Mo(acac)2* + H* → Mo(acac)* + Hacac* on Mo(321), Hacac: acetylacetone (enol), acac: acetylacetonate | optB88-vdW//rev-vdW-DF2 (remark: this method puts whole depositions too far uphill) | reaction energy (each species adsorbed separately) 0.49 eV
clean Ru(0001), reaction MoO2Cl2 → MoO2Cl* + Cl* at a full inhibitor layer of acetic acid (bound by AcOH → C2H3O2* + ½ H2; 7.6 per nm²), less one molecule per cell,, slab cell with a surface area of 1.57 nm² | r²SCAN+rVV10 (remark: not checked against measurements) | reaction energy (from the separated reactants to the adsorbed products) -0.90 eV
CH3CH2CH2CH2* dissociation to CH3CH2CH2CH* + H* at the (111) surface of iridium | rev-vdW-DF2 (remark: not checked against measurements) | reaction energy (each species adsorbed separately) -0.17 eV
a-HfO2 with a surface OH coverage of 6.7 per nm², reaction O-H* + Ru(EtCp)2 → O-Ru(EtCp)* + EtCpH (Ru(EtCp)2 = bis(ethylcyclopentadienyl)ruthenium) at a full inhibitor layer of 3-hexyne (bound by hexyne + H* → C6H11*; 2.5 per nm²), less one molecule per cell,, slab cell with a surface area of 1.19 nm² | optB88-vdW//r²SCAN+rVV10 (remark: not checked against measurements; one patch of a glass that a learned potential made) | reaction energy (from the separated reactants to the adsorbed products) 0.92 eV | reaction energy (from the separated reactants to the separated products) 1.60 eV
amorphous SiO2 with 4.1 OH per nm², reaction [C6H4N3]* + Ru(tmm)(CO)3 → [C6H4N3]Ru(tmm)(CO)2* + CO (Ru(tmm)(CO)3 = tricarbonyl(trimethylenemethane)ruthenium) at a full inhibitor layer of benzotriazole (bound by benzotriazole + OH* → C6H4N3* + H2O; 2.1 per nm²), 1.45 nm² cell | r²SCAN+rVV10 (remark: not checked against measurements; one patch of a glass that a learned potential made; the separated products may be too high; the slab has a lower form) | reaction energy (from the separated reactants to the separated products) 0.41 eV
bare (100) face of TiN, reaction Mo(PhEt)2 → C16H19Mo* + H* (by C-H scission, on the surface's metal atoms; Mo(PhEt)2 = bis(ethylbenzene)molybdenum) at a full inhibitor layer of pyridine (bound by pyridine → C5H4N* + ½ H2; 4.5 per nm²), slab cell with a surface area of 1.78 nm² | optB88-vdW//r²SCAN+rVV10 (remark: not checked against measurements; a structure isn't fully relaxed; other bonds change too; the inhibitors move aside, over an unknown barrier) | reaction energy (from the separated reactants to the adsorbed products) 0.08 eV
otherwise H-terminated Si(001)-(2×1) with a top layer of Ge, reaction Cl* + H* → HCl(g) (recombinative desorption) at the two atoms of one dimer (Ge-Cl and Ge-H), lateral cell area of 2.36 nm² | HSE06-D3(BJ)//r²SCAN+rVV10 (remark: not checked against measurements) | reaction energy (to the separated products) 2.18 eV | reaction energy (to the adsorbed products, before desorption) 1.83 eV | desorption energy of the gaseous product 0.36 eV
step in which adsorbed CH2CH and adsorbed O react to give adsorbed CH2C and adsorbed OH on Cu(111) | RPBE//rev-vdW-DF2 (remark: not checked against measurements) | reaction energy (each species adsorbed separately) -0.24 eV